r²SCAN run on Hf3InN (space group Cmcm), Sn substituting for In, 1 in 6 finished: unit-cell edge length a = 3.335 Å, unit-cell edge length b = 11.74 Å, length of lattice vector c = 9.027 Å, mean dopant-site bond length (CN = 11) = 3.082 Å, change in average atomic volume = -0.153 %
r²SCAN run on aluminium tetraoxycarbide (space group Cmc2_1, No. 36), H_O center (site 2 of 3), substituted fraction x = 1/16 finished: unit-cell edge length a = 5.774 Å, unit-cell edge length b = 8.507 Å, length of lattice vector c = 9.075 Å, mean dopant-site bond length (CN = 3) = 1.761 Å, change in average atomic volume = 0.038 %
r²SCAN run on V2Sc2O7 (space group C2/m, No. 12), Ti_Sc center, substituted fraction x = 1/6 finished: unit-cell edge length a = 6.220 Å, unit-cell edge length b = 8.852 Å, length of lattice vector c = 5.093 Å, mean dopant-site bond length (CN = 6) = 2.008 Å, change in average atomic volume = -1.163 %
r²SCAN run on Co2In3 (space group P-3m1) finished: unit-cell edge length a = 4.400 Å, length of lattice vector c = 5.315 Å